Simulation summary

tetragonal Cu3AsTe4 [I-42m], +3% shear deformation between [110] and [001] by DFT-PBEsol => near-Fermi-level density of states (DOS, window half-width ≈ 0.2 eV) 0.382 states/eV per atom, E_strained − E_unstrained 2.086 meV/atom, shear stress component 0.826 GPa
monoclinic SbAlCl6 [C2/m] by r2SCAN+D3(BJ) => volume per atom 29 Å³/atom
Lu2IrCo [P4/mmm], at 2.5 GPa by vdW-DF-cx (remark: doubtful: the k-mesh, or the interpolation on it, may be too coarse) => near-Fermi-level density of states (DOS, window half-width ≈ 0.2 eV) 0.427 states/eV per atom
Cs6RbKHg4P4 [Cm] by DFT-HSE06 (remark: doubtful: it includes the strain energy of another functional's geometry) => E_form -0.3 eV/atom
triclinic C10H6Se2 [P-1] by r2SCAN+D3(BJ) => harmonic average of the effective mass of holes over crystal directions 2.149 mₑ
tetragonal HgPb2SSe2 [I4mm] by PET-OMAD-S (machine-learned potential) => elastic modulus C44 8.97 GPa, Hill-averaged Poisson ratio 0.348, polycrystalline longitudinal sound velocity 3.015 km/s, transverse elastic wave velocity in the polycrystal 1.455 km/s, Debye temperature ΘD from the average sound velocity 165.1 K
tetragonal nickel palladium silicide (NiPd5Si3) [I-4m2], uniaxial strain ∥ [100]: -1.5% by SevenNet-l3i5 (machine-learned potential) => volume per atom 15 Å³/atom
TiO [P-62m], +1.5% biaxial strain in the (0001) plane by HSE03 => near-Fermi-level density of states (DOS, window half-width ≈ 0.2 eV) 0.084 states/eV per atom
tetragonal Sc3Ni2Cd intermetallic [P4/mmm] by HSEsol => Hill-averaged Poisson ratio 0.265, polycrystalline longitudinal sound velocity 5.369 km/s, transverse elastic wave velocity in the polycrystal 3.035 km/s, Debye temperature ΘD from the average sound velocity 388.9 K
trigonal ZrNb2SeTe5 [P3m1] by HSE06+D3(BJ) => near-Fermi-level density of states (DOS, window half-width ≈ 0.2 eV) 0.396 states/eV per atom
MgAg2SnSe4 [I-42m] by PET-OMat-S (machine-learned potential) => Voigt–Reuss–Hill shear modulus 13.58 GPa, Young's modulus (Voigt–Reuss–Hill average) 36.91 GPa, elastic modulus C11 52.65 GPa, elastic modulus C12 39.68 GPa, elastic modulus C13 37.78 GPa, elastic modulus C33 57.64 GPa
Mg4Cd4Te3SSe4 [P1], on the lattice of Mg4Pb4Te3SSe4 by DFT-r2SCAN => average distance from each atom to its closest neighbor 2.647 Å, mean Cd-site bond distance (CN = 6) 3.066 Å
monoclinic ordered NbMo2.5W2.5 [P2/c], +0.5% equibiaxial strain in (001) by DFT-r2SCAN => lattice constant a 6.385 Å, b 6.398 Å, c lattice constant 10.04 Å, crystal density 13.54 g cm⁻³, average distance from each atom to its closest neighbor 2.738 Å, minimum first-shell coordination distance d_min of Mo 2.711 Å
tetragonal Ta2Ni2AlIn intermetallic [P-4m2] by DFT-HSE06 => calculated minimum direct band gap 0.240 eV, Voigt–Reuss–Hill shear modulus 93.80 GPa, Young's modulus (Voigt–Reuss–Hill average) 237.3 GPa, elastic modulus C11 293.8 GPa, elastic modulus C12 111.8 GPa, elastic modulus C13 99.60 GPa
tetragonal Hf4FeIr3 intermetallic [I4/mmm] by rev-vdW-DF2 => magnetization M 0.1 μB per atom
tetragonal Ni9AuSn2 intermetallic [P4/mmm] by TM => magnetization M 0.2 μB per atom